First-principles data

r²SCAN predicts that Ba2SH2 (space group No. 139) has a mean electron mass of 0.54 m_e.
HISS gives C18H12 (space group C2/c) a mean electron mass of 1.16 m_e.
HSE predicts that Rb2LiAlH6 (space group No. 225) has a mean electron mass of 0.44 m_e.
PBEsol+D3(BJ) gives K3NbSe2Te2 (space group No. 42) a mean electron mass of 0.91 m_e.
GGA-PBEsol predicts that Sr2MnO3 (space group No. 15) (+2% equibiaxial strain in (001), other strain components zero) (remark: not the ground state) has a mean electron mass of 0.68 m_e.
r²SCAN predicts that In4AlP2Sb3 (space group No. 5) (+3.6% shear, axes [001] and [010]) has a mean electron mass of 0.05 m_e.
rVV10 predicts that C22H18N4O6S2 (space group No. 14) (uniaxially strained by +1.5% along [100]) (remark: doubtful) has a mean electron mass of 5.53 m_e.
MVS gives Zn3InAlSe6 (space group R3) (+3% biaxial strain in the (0001) plane, other dimensions held) a mean electron mass of 0.20 m_e.
GGA-PBEsol predicts that MgCd4Se5 (space group No. 82) has a mean electron mass of 0.09 m_e.
r²SCAN gives SrPb2SnTe3S (space group No. 6) a mean electron mass of 0.34 m_e.
TASK predicts that chalcopyrite-type CuPN2 has a mean electron mass of 0.39 m_e.
r²SCAN predicts that LiCuS (space group No. 63) has a mean electron mass of 0.22 m_e.
HSE06+D3 gives C8H8ClNO6 (space group No. 2) (P = 6 GPa) a mean electron mass of 1.95 m_e.
rVV10 gives CBr2Se4 (space group No. 33) a mean electron mass of 0.45 m_e.
mBEEF gives Ga7AlTe2Se6 (space group P3m1) a mean electron mass of 0.47 m_e.
MS-PBEl predicts that 1T-SnSe2 (space group No. 164) (-0.75% (10-10) biaxial strain) has a mean electron mass of 0.37 m_e. When unstrained SnSe2 (trigonal, P-3m1) is measured, the electron mass is 2.9 m_e (density-of-states).
r²SCAN gives Sr2SeTe (space group P4/nmm) a mean electron mass of 0.24 m_e.
r2SCAN+D4 gives CBrN (space group No. 44) a mean electron mass of 0.76 m_e.
r²SCAN gives K2PbBr4 (space group No. 12) a mean electron mass of 0.64 m_e.
rVV10 gives CS2 (space group No. 136) a mean electron mass of 1.02 m_e.
LDA gives scheelite-type SrMoO4 (space group No. 88) a mean electron mass of 2.19 m_e.
HSE predicts that NaCdI3 (space group No. 148) (+1% (0001) biaxial strain) has a mean electron mass of 0.29 m_e.
r²SCAN predicts that Na2CdGeS4 (space group I-42m) has a mean electron mass of 0.27 m_e.
rev-vdW-DF2 gives Lu2ScAlO6 (space group No. 12) (uniaxially strained by +3% along [010]) a mean electron mass of 0.58 m_e.
GGA-PBEsol gives Cs2TiCl4IBr (space group I4mm) (remark: doubtful) a mean electron mass of 2.24 m_e.
HSE predicts that Na4In4As3P (space group P1) (remark: doubtful) has a mean electron mass of 0.13 m_e.
LDA gives Be3Cd3SeTe5 (space group No. 156) a mean electron mass of 0.12 m_e.
TM gives C4H6S2 (space group Fdd2) a mean electron mass of 1.14 m_e.
HISS+SOC gives C7H5N (space group Pc) a mean electron mass of 1.94 m_e.
GGA-PBEsol gives Na2InH5 (space group No. 123) a mean electron mass of 0.37 m_e.
HSE gives La2LuScO6 (space group No. 187) a mean electron mass of 0.51 m_e.
PBEsol+U predicts that Ba5SrTi4O14 (space group No. 38) (P = 3 GPa) has a mean electron mass of 0.66 m_e.